Calculated properties

geikielite (MgTiO3) [R-3] by PBE => computed band gap 3.64 eV [experimental value: band gap = 3.7 eV (298 K)]